compound  space group  functional  remark  result
AlCu$_{2}$Ti  P4mm  PET-OMat-S (machine-learned potential)  -  lowest optical phonon at the zone centre (negative if imaginary) 170.2 cm⁻¹
HfSi3C4  P-4m2  PBEsol  -  mean electron mass 0.37 electron masses
MoWS$_{2}$Se$_{2}$  P$\bar{6}$m2  PBE+D3(BJ)  -  lattice constant a 3.211 Å; lattice constant c 12.45 Å; density 7.496 g/cm³; mean distance to the nearest neighbour 2.468 Å
rock-salt CsH  Fm$\bar{3}$m  r2SCAN  without LO-TO splitting  top optical phonon 402 cm⁻¹